* SiF₃-CH₂NH₂(aq), before any attack on the bond shown by the dash: ωB97M-V/SMD//B3LYP-D4 WBI of the Si–C bond to the leaving group 0.82, central Si atomic charge (IAO) 2.04 e, IAO charge on the leaving C -0.60 e, highest occupied orbital eigenvalue εH -9.633 eV, lowest virtual orbital energy εL (possibly a diffuse state) 0.890 eV
* the second transition state in the aqueous cleavage of the Si-C bond of SiF3-CH2CH2SiH3 (a cluster model of SiC or SiCO) by HF2⁻, 3 further explicit waters, etchant at 1 mol/L, associative path; at this point: Si-F forms and H transfer: ωB97M-V/SMD//B3LYP-D4 WBI of the Si–C bond to the leaving group 0.71, central Si atomic charge (IAO) 1.91 e, IAO charge on the leaving C -0.73 e, WBI(Si–F, forming) 0.21
* the first transition state in the aqueous cleavage of the Si-C bond of Si(OH)2F-CH2SiH3 (a cluster model of SiC or SiCO) by water (helped by ethylenediamine), 3 further explicit waters, etchant at 1 mol/L, associative path; at this point: Si-O forms and 2 H transfers: ωB97M-V/SMD//B3LYP-D4 WBI of the Si–C bond to the leaving group 0.75, central Si atomic charge (IAO) 1.81 e, IAO charge on the leaving C -1.12 e, WBI(Si–O, forming) 0.32
* second transition state in the aqueous cleavage of the Si-C bond of Si(OH)2F-CH2SiH3 (a cluster model of SiC or SiCO) by water (helped by NH3), 3 further explicit waters, etchant at 1 mol/L, associative path; at this point: Si-C breaks and H transfer: ωB97M-V/SMD//B3LYP-D4 WBI of the Si–C bond to the leaving group 0.14, central Si atomic charge (IAO) 1.96 e, IAO charge on the leaving C -1.23 e
* second transition state in the aqueous cleavage of the Si-C bond of SiF3-CH2Si(OH)3 (a cluster model of SiC or SiCO) by OH⁻, 3 further explicit waters, etchant at 1 mol/L, associative path; at this point: Si-C breaks and H transfer: ωB97M-V/SMD//B3LYP-D4 WBI of the Si–C bond to the leaving group 0.36, central Si atomic charge (IAO) 1.94 e, IAO charge on the leaving C -1.17 e
* second transition state in the aqueous oxidation of the Si-C bond of Si(OH)F2-CH3 (a cluster model of a low-k organosilicate) by peracetic acid, 3 further explicit waters, etchant at 1 mol/L, multistep oxidation; at this point: C-O forms, Si-C breaks and O-O breaks: ωB97M-V/SMD//B3LYP-D4 (remark: probably too high, as this functional overestimates saddles with a long O-O bond) WBI of the Si–C bond to the leaving group 0.50, central Si atomic charge (IAO) 1.88 e, IAO charge on the leaving C -0.79 e
* aqueous SiF3-CH=CH2, before any attack on the bond shown by the dash: ωB97M-V/SMD//B3LYP-D4 WBI of the Si–C bond to the leaving group 0.82, central Si atomic charge (IAO) 2.03 e, IAO charge on the leaving C -0.67 e, highest occupied orbital eigenvalue εH -10.800 eV, lowest virtual orbital energy εL (possibly a diffuse state) 0.924 eV